Relaxed structures from a DFT study of the reaction O-H* + Ti(C5Me5)(OMe)3 → O-Ti(OMe)3* + C5Me5H (first ligand exchange) on hydroxylated anatase TiO2(001), with 4.7 terminal OH per nm²

They can include metastable forms and reference structures, such as a clean host or a free molecule. Learned potentials proposed many of the starting structures, and made any amorphous part.

A slab (C3H20O81Ti37), relaxed in r2SCAN+rVV10 with the first 63 atoms held:
141
Lattice="11.3252 0 0 0 11.3252 0 0 0 32.5" pbc="T T F"
H 8.209 0.358 6
H 1.219 0.565 6.51
H 5.074 3.08 6.616
O 7.602 0.597 6.709
H 11.316 2.146 6.725
O 0.296 0.587 6.818
O 3.492 0.589 6.821
H 3.692 1.567 6.768
H 7.426 2.144 6.76
O 11.254 3.138 6.787
O 4.137 3.077 6.883
O 7.269 3.125 6.881
O 0.017 5.879 7.621
O 3.733 5.895 7.627
O 7.56 5.909 7.598
O 11.28 9.149 7.622
O 3.805 9.166 7.598
O 7.571 9.197 7.658
Ti 11.31 4.165 8.206
Ti 3.755 10.856 8.22
Ti 7.536 10.867 8.233
Ti 3.772 4.221 8.28
Ti 7.527 4.213 8.252
Ti 11.322 10.812 8.269
Ti -0.001 7.499 8.414
Ti 3.772 7.538 8.405
Ti 7.549 7.511 8.417
O 5.666 11.151 8.643
O 1.909 3.917 8.657
O 9.411 4.004 8.693
O 9.453 11.131 8.65
O 5.644 4.198 8.778
O 5.663 7.532 8.775
O 9.434 7.519 8.785
O 1.884 7.566 8.78
O 1.871 10.9 8.752
O 3.765 3.738 10.233
O 7.541 3.722 10.218
O 11.323 3.737 10.187
O 7.551 11.246 10.197
O 11.315 11.25 10.237
O 3.781 11.277 10.204
O 3.774 7.502 10.328
O 7.546 7.479 10.333
O 11.324 7.494 10.337
Ti 1.874 3.714 10.639
Ti 9.431 3.734 10.633
Ti 5.655 11.305 10.639
Ti 9.438 11.298 10.65
Ti 5.659 3.75 10.664
Ti 1.887 7.501 10.727
Ti 5.658 7.518 10.728
Ti 9.437 7.509 10.728
Ti 1.89 11.271 10.658
O 1.876 1.839 11.058
O 5.665 1.846 11.06
O 9.434 1.844 11.06
O 1.883 5.615 11.093
O 5.657 5.631 11.125
O 9.435 5.617 11.103
O 1.894 9.389 11.119
O 5.66 9.404 11.093
O 9.427 9.398 11.096
O 1.893 11.289 12.644
O 5.654 11.286 12.607
O 9.433 11.3 12.64
O 1.879 3.722 12.672
O 5.655 3.729 12.693
O 9.436 3.733 12.682
O 1.886 7.498 12.697
O 5.655 7.514 12.698
O 9.425 7.521 12.664
Ti 1.885 9.404 13.042
Ti 5.656 9.411 13.032
Ti 9.432 9.422 13.028
Ti 1.887 1.838 13.109
Ti 5.657 1.831 13.081
Ti 9.448 1.871 13.102
Ti 1.878 5.582 13.112
Ti 5.654 5.591 13.126
Ti 9.426 5.616 13.094
O 3.772 9.422 13.434
O 7.543 9.419 13.429
O 11.32 9.428 13.424
O 7.554 1.83 13.514
O 11.32 1.844 13.538
O 3.779 1.853 13.527
O 11.322 5.632 13.529
O 3.761 5.629 13.568
O 7.536 5.612 13.553
O 5.675 1.408 14.976
O 1.906 1.556 15.041
O 9.442 6.054 14.985
O 1.883 9.423 14.985
O 5.657 9.414 14.985
O 9.433 9.365 14.977
O 9.413 1.681 15.091
O 1.845 5.766 15.119
O 5.66 5.781 15.12
Ti 7.546 9.384 15.35
Ti 11.318 9.423 15.346
Ti 3.77 9.395 15.357
Ti 0.01 1.427 15.535
Ti 3.792 1.362 15.5
Ti 7.55 1.372 15.466
Ti 3.776 6.04 15.536
Ti 7.562 6.067 15.52
Ti 11.309 6.099 15.489
O 3.745 7.732 16.12
O 0.047 7.766 16.121
O 7.591 11.032 16.131
O 7.509 7.756 16.154
O 3.761 11.008 16.183
O 11.291 11.041 16.151
O 4.018 2.448 16.882
O 0.126 2.492 16.902
O 7.194 2.513 16.88
H 3.928 3.454 16.932
O 7.896 4.984 16.899
O 10.847 5.029 16.945
H 7.654 4.015 16.965
O 3.703 4.958 16.978
H 6.254 2.516 17.134
H 9.872 4.969 17.058
H 2.877 4.99 17.589
H 1.453 0.586 18.308
Ti 0.374 3.638 18.377
O 1.726 4.959 18.547
H 2.884 1.223 19.147
C 1.8 1.099 19.212
O 1.177 2.35 19.326
O 10.239 3.922 19.377
H 3.044 6.062 19.674
H 8.672 2.644 19.75
C 2.298 5.275 19.81
H 1.558 0.485 20.084
H 2.777 4.395 20.25
C 9.475 3.162 20.282
H 1.528 5.639 20.495
H 10.104 2.424 20.79
H 9.033 3.83 21.026

A slab (C3H20O81Ti37), relaxed in r2SCAN+rVV10 with the first 63 atoms held:
141
Lattice="11.3252 0 0 0 11.3252 0 0 0 32.5" pbc="T T F"
H 8.209 0.358 6
H 1.219 0.565 6.51
H 5.074 3.08 6.616
O 7.602 0.597 6.709
H 11.316 2.146 6.725
O 0.296 0.587 6.818
O 3.492 0.589 6.821
H 3.692 1.567 6.768
H 7.426 2.144 6.76
O 11.254 3.138 6.788
O 4.137 3.077 6.883
O 7.269 3.125 6.881
O 0.017 5.879 7.621
O 3.733 5.895 7.627
O 7.56 5.909 7.598
O 11.28 9.149 7.622
O 3.805 9.166 7.598
O 7.571 9.197 7.658
Ti 11.31 4.165 8.206
Ti 3.755 10.856 8.22
Ti 7.536 10.867 8.233
Ti 3.772 4.221 8.28
Ti 7.527 4.213 8.252
Ti 11.322 10.812 8.269
Ti -0.001 7.499 8.414
Ti 3.772 7.538 8.405
Ti 7.549 7.511 8.417
O 9.453 11.131 8.65
O 5.666 11.151 8.643
O 1.91 3.917 8.657
O 9.411 4.004 8.693
O 5.644 4.198 8.778
O 5.663 7.532 8.775
O 9.434 7.519 8.785
O 1.884 7.566 8.78
O 1.871 10.9 8.752
O 3.765 3.738 10.233
O 7.541 3.722 10.218
O 11.323 3.737 10.187
O 7.551 11.246 10.197
O 11.315 11.25 10.237
O 3.781 11.277 10.204
O 3.774 7.502 10.328
O 7.546 7.479 10.333
O 11.324 7.494 10.337
Ti 1.874 3.714 10.639
Ti 9.431 3.734 10.633
Ti 5.655 11.305 10.639
Ti 9.438 11.298 10.65
Ti 5.659 3.75 10.664
Ti 1.887 7.501 10.727
Ti 5.658 7.518 10.728
Ti 9.437 7.51 10.728
Ti 1.89 11.271 10.658
O 1.876 1.839 11.058
O 5.665 1.846 11.06
O 9.434 1.844 11.06
O 1.883 5.615 11.093
O 5.657 5.632 11.125
O 9.435 5.617 11.103
O 1.894 9.389 11.119
O 5.66 9.404 11.093
O 9.427 9.398 11.096
O 5.651 11.285 12.605
O 9.442 11.3 12.641
O 1.883 3.721 12.668
O 5.66 3.722 12.698
O 9.424 3.726 12.673
O 1.907 7.501 12.691
O 5.66 7.52 12.694
O 9.402 7.51 12.682
O 1.894 11.297 12.654
Ti 1.899 9.416 13.032
Ti 5.661 9.41 13.025
Ti 9.427 9.422 13.022
Ti 5.658 1.829 13.079
Ti 1.886 1.863 13.114
Ti 9.448 1.876 13.103
Ti 1.874 5.605 13.117
Ti 5.655 5.595 13.122
Ti 9.42 5.61 13.111
O 0 9.364 13.378
O 3.782 9.413 13.429
O 7.542 9.42 13.422
O 3.773 1.827 13.535
O 7.562 1.8 13.508
O 11.323 1.813 13.543
O 3.77 5.631 13.546
O 11.312 5.615 13.513
O 7.526 5.624 13.561
O 5.68 1.43 14.973
O 9.422 5.836 15.05
O 5.663 9.446 14.991
O 9.433 9.416 14.966
O 1.893 9.467 14.975
O 1.905 1.744 15.105
O 9.413 1.795 15.117
O 1.883 5.799 15.08
O 5.637 5.82 15.104
Ti 0.001 9.352 15.269
Ti 3.774 9.421 15.345
Ti 7.55 9.405 15.338
Ti 3.8 1.405 15.511
Ti 7.558 1.396 15.467
Ti 0.016 1.569 15.537
Ti 11.289 5.802 15.517
Ti 3.76 6.065 15.511
Ti 7.539 6.06 15.544
O 0.037 7.677 15.867
O 11.3 11.166 15.9
O 0.038 3.897 15.979
O 3.741 7.763 16.104
O 7.556 7.773 16.135
O 7.618 11.056 16.131
O 3.743 11.052 16.163
O 4.138 2.459 16.917
O 7.161 2.508 16.893
H 4.044 3.459 16.93
H 7.493 4.058 17.006
O 3.712 4.976 16.981
O 7.616 5.048 16.993
H 6.205 2.489 17.102
O 0.008 1.92 17.484
H 2.901 4.824 17.524
O 10.953 5.756 17.501
Ti 0.019 3.883 17.856
H 9.586 7.227 17.949
H 11.149 1.191 18.079
C 10.482 6.769 18.373
O 1.71 4.079 18.529
H 11.254 7.531 18.499
H 2.798 2.479 19.238
O 10.201 3.706 19.227
H 8.455 2.612 19.256
H 10.242 6.32 19.339
H 8.261 4.366 19.39
C 2.332 3.396 19.605
C 8.886 3.52 19.686
H 3.105 4.04 20.031
H 1.601 3.157 20.383
H 8.895 3.436 20.776

A slab (C3H20O81Ti37), relaxed in r2SCAN+rVV10 with the first 63 atoms held:
141
Lattice="11.3252 0 0 0 11.3252 0 0 0 32.5" pbc="T T F"
H 8.209 0.358 6
H 1.219 0.565 6.51
H 5.074 3.08 6.616
O 7.602 0.597 6.709
H 11.316 2.146 6.725
O 0.296 0.587 6.818
O 3.492 0.589 6.821
H 3.692 1.567 6.768
H 7.426 2.144 6.76
O 11.254 3.138 6.788
O 4.137 3.077 6.883
O 7.269 3.125 6.881
O 0.017 5.879 7.621
O 3.733 5.895 7.627
O 7.56 5.909 7.598
O 11.28 9.149 7.622
O 3.805 9.166 7.598
O 7.571 9.197 7.658
Ti 11.31 4.165 8.206
Ti 3.755 10.856 8.22
Ti 7.536 10.867 8.233
Ti 3.772 4.221 8.28
Ti 7.527 4.213 8.252
Ti 11.322 10.812 8.269
Ti -0.001 7.499 8.414
Ti 3.772 7.538 8.405
Ti 7.549 7.511 8.417
O 9.453 11.131 8.65
O 5.666 11.151 8.643
O 1.91 3.917 8.657
O 9.411 4.004 8.693
O 5.644 4.198 8.778
O 5.663 7.532 8.775
O 9.434 7.519 8.785
O 1.884 7.566 8.78
O 1.871 10.9 8.752
O 3.765 3.738 10.233
O 7.541 3.722 10.218
O 11.323 3.737 10.187
O 7.551 11.246 10.197
O 11.315 11.25 10.237
O 3.781 11.277 10.204
O 3.774 7.502 10.328
O 7.546 7.479 10.333
O 11.324 7.494 10.337
Ti 1.874 3.714 10.639
Ti 9.431 3.734 10.633
Ti 5.655 11.305 10.639
Ti 9.438 11.298 10.65
Ti 5.659 3.75 10.664
Ti 1.887 7.501 10.727
Ti 5.658 7.518 10.728
Ti 9.437 7.51 10.728
Ti 1.89 11.271 10.658
O 1.876 1.839 11.058
O 5.665 1.846 11.06
O 9.434 1.844 11.06
O 1.883 5.615 11.093
O 5.657 5.632 11.125
O 9.435 5.617 11.103
O 1.894 9.389 11.119
O 5.66 9.404 11.093
O 9.427 9.398 11.096
O 1.888 11.29 12.648
O 5.659 11.288 12.612
O 9.443 11.299 12.64
O 1.871 3.717 12.674
O 5.663 3.722 12.695
O 9.438 3.725 12.68
O 1.884 7.503 12.687
O 5.656 7.518 12.693
O 9.425 7.516 12.675
Ti 1.883 9.406 13.038
Ti 5.66 9.412 13.028
Ti 9.432 9.418 13.027
Ti 1.894 1.847 13.105
Ti 5.666 1.837 13.084
Ti 9.447 1.871 13.098
Ti 1.874 5.596 13.113
Ti 5.654 5.597 13.125
Ti 9.421 5.611 13.114
O 3.772 9.405 13.43
O 7.546 9.403 13.424
O 11.321 9.392 13.426
O 3.779 1.83 13.526
O 7.569 1.81 13.52
O 3.762 5.606 13.548
O 11.314 5.612 13.541
O 11.322 1.815 13.555
O 7.53 5.601 13.559
O 5.682 1.479 14.993
O 9.423 5.991 15.017
O 1.883 9.449 14.987
O 5.658 9.45 14.981
O 9.435 9.426 14.976
O 1.904 1.631 15.063
O 9.431 1.739 15.118
O 1.877 5.904 15.056
O 5.633 5.858 15.087
Ti 3.772 9.407 15.347
Ti 7.547 9.405 15.346
Ti 11.32 9.432 15.345
Ti 0.014 1.445 15.534
Ti 3.798 1.38 15.502
Ti 7.562 1.397 15.486
Ti 3.757 6.073 15.514
Ti 7.543 6.087 15.537
Ti 11.299 6.133 15.498
O 3.754 7.764 16.13
O 7.59 11.062 16.134
O 11.305 11.093 16.131
O 0.013 7.823 16.159
O 7.519 7.797 16.155
O 3.763 11.033 16.167
O 4.019 2.424 16.931
O 7.227 2.493 16.941
H 4.004 3.426 16.921
H 11.161 4.098 16.884
O 3.689 4.947 16.942
O 7.626 5.041 16.941
O 11.212 5.084 16.913
O 0.144 2.504 16.997
H 7.548 4.051 17.006
H 6.294 2.469 17.214
H 2.951 4.777 17.578
Ti 0.975 2.578 18.665
O 1.954 4.123 18.828
H 2.726 10.555 18.833
H 3.88 0.581 18.875
O 1.896 1.092 18.937
H 1.234 6.054 18.896
H 9.022 2.387 19.166
C 2.932 0.21 19.27
C 1.666 5.306 19.565
O 10.95 2.727 19.806
H 2.594 5.688 19.997
C 9.61 2.405 20.088
H 2.999 0.11 20.357
H 0.952 5.096 20.365
H 9.553 1.429 20.576
H 9.195 3.163 20.757
